Hf$_{4}$Bi$_{5}$Sb$_{3}$ (Fmm2) was studied in OFR2, where its cell volume per atom equals 25.2 Å3/atom.

An ultrathin sheet of Pd$_{2}$Te$_{2}$SeS (P3m1) (1 layer) was studied in HISS, where its calculated energy band gap equals 0.00 eV.

Within r2SCAN+D3(BJ), ZnGePAs (Cc) (remark: doubtful) is found to have a conduction-band effective mass of 0.22 m_0.

Within HSE06, the (11$\bar{2}$0) facet of V$_{2}$NAs (P6$_{3}$/mmc) (4.6 Å film) is found to have a work function of 4.55 eV.